Computed values

According to CAM-B3LYP, Sr3Ag2Mg2P4 (space group P-3m1) has a theoretical electronic band gap of 3.41 eV.